Computed values

crystal & symmetry & system & functional & remark & result & experimental value \\
\hline
CoSi2 & - & (113) surface, fluorite structure, unreconstructed, terrace ending in a whole Si-Co-Si layer, vicinal to (111), lowest-energy edge termination in PBEsol at midway chemical potentials, whose least coordinated atom is Si with 5 neighbours, with 1 more Si atom per period than the crystal and its terraces would have & LDA on rescaled PBEsol geometries & not checked against measurements & work function 4.85 eV & - \\
Mo3Al & Pm-3n & (211) surface, outer planes as cut: Mo2/Mo2/Al2Mo2/Mo2 at depths of 0.0/1.0/1.5/2.0 Å & optB88-vdW//rev-vdW-DF2 & not checked against measurements & work function 4.03 eV & - \\
TiSi (titanium monosilicide) & Pnma & (100) slab, outer planes as cut: Si/Ti/Ti/Si at depths of 0.0/0.9/1.8/2.7 Å, axes: 6.5 × 3.6 × 5.0 Å & RPBE//rev-vdW-DF2 & not checked against measurements & work function 4.63 eV & - \\
Co & P63/mmc & cleavage through a sheet of interstitial C in the (0001) plane, 4.78 C per nm² or 1 per 4 primitive cells of the plane, neutral cell, cut between atomic planes 1.98 Å apart, with C on the relaxed surface after cleaving & PBEsol & - & work function (of the face with C) 5.60 eV & - \\
Ni$_{2}$Si (dinickel silicide) & Pnma & (011) slab, outer planes as cut: Ni2/Ni2/Ni2/Ni2 at depths of 0.0/0.9/1.2/2.0 Å, axes: 5.0 × 3.7 × 7.0 Å & RPBE//rev-vdW-DF2 & not checked against measurements & work function 4.14 eV & Ni2Si (Pnma): work function 4.9 eV \\
Al$_{3}$Ta (tantalum trialuminide) & I4/mmm & (110) slab, outer planes as cut: AlTa/Al2/AlTa/Al2 at depths of 0.0/1.4/2.7/4.1 Å, axes: 3.8 × 3.8 × 8.6 Å & RPBE//rev-vdW-DF2 & not checked against measurements & work function 4.14 eV & Al3Ta (phase not stated): work function 3 eV (1500 K, approximate) \\
I/Cu(111) adsorption system (θ_I = 1/4 ML) & - & - & RPBE & the added element's arrangement is assumed & work function 4.70 eV & - \\
Al & Fm-3m & (354) surface, unreconstructed, vicinal to (111) & LDA on rescaled PBEsol geometries & not checked against measurements & work function 4.29 eV & Al (Fm-3m): work function 4.24 eV (298 K, contact potential difference) \\
(100) surface of Pd & - & - & RPBE & the slab's magnetism may be an artefact & work function 4.89 eV & - \\
Ti$_{5}$Si$_{3}$ (pentatitanium trisilicide) & P6$_{3}$/mcm & (10$\bar{1}$0) slab, outer planes as cut: Si2/Si2/Ti2/Ti2 at depths of 0.0/1.4/1.8/2.3 Å & r2SCAN+rVV10//rev-vdW-DF2 & not checked against measurements & work function 5.21 eV & Ti5Si3 (P63/mcm): work function 3.71 eV \\
Mo5Si3 & I4/mcm & (110) surface, outer planes as cut: Mo2Si2/Mo2/Si/Mo2 at depths of 0.0/1.4/2.3/2.4 Å, axes: 9.7 × 9.7 × 4.9 Å & rev-vdW-DF2 & not checked against measurements & work function 4.79 eV & - \\
Mo (molybdenum) & Im$\bar{3}$m & (901) slab, unreconstructed, vicinal to (100) & PBEsol & not checked against measurements & work function 3.95 eV & Mo (Im-3m): work function 4.6 eV (approximate value) \\